Computed values

Q: What does hybrid DFT (HSE06) give for Re replacing Ru (Re_Ru) in pyrochlore Ca2Ru2O7 (on 1 of 8 sublattice sites) (remark: doubtful: the cells may be in different spin or electronic states, so their differences needn't come from the stated change)?
A: The DOS within ~0.4 eV of EF is 0.048 states/eV per atom and the total spin magnetic moment of the cell is 5 Bohr magnetons.

Q: What does DFT (PBEsol) give for the Pd-Cu compound PdCu5 (Cmmm)?
A: The DOS within ~0.4 eV of EF is 0.314 states/eV per atom.

Task: estimate the DFT-LDA result for Ta5W3 (Im-3m).
Answer: DOS within ~0.4 eV of EF 0.936 states/eV per atom

Q: What does optPBE-vdW give for Ta replacing Sc (Ta_Sc) in rock salt ScS (on 1 of 16 sublattice sites)?
A: The DOS within ~0.4 eV of EF is 0.608 states/eV per atom.

Q: What does DFT (r2SCAN) give for a neutral Ge vacancy in Pd7Ge (Fm-3m) (32-atom cell)?
A: The DOS within ~0.4 eV of EF is 1.190 states/eV per atom.

Task: estimate the DFT (PBEsol) result for a neutral Mo vacancy defect (Vac_Mo) in Mo-Mn-Co compound MoMnCo2 (P4/mmm) (simulation box of 32 atoms).
Answer: DOS within ~0.4 eV of EF 1.061 states/eV per atom, spin polarisation near the Fermi level 0.46 %, total spin magnetic moment of the cell 11.38 Bohr magnetons and max. atomic spin moment ms 2.054 Bohr magnetons

Q: What does DFT-LDA give for the Ti-Ag-Cu-Al compound TiAgCuAl9 (P4mm)?
A: The DOS within ~0.4 eV of EF is 0.424 states/eV per atom.

Task: estimate the DFT (r2SCAN) result for Cd substituting for Zn in Hf3PtCu2Zn3 (P-62m) (16.7% Cd).
Answer: DOS within ~0.4 eV of EF 0.624 states/eV per atom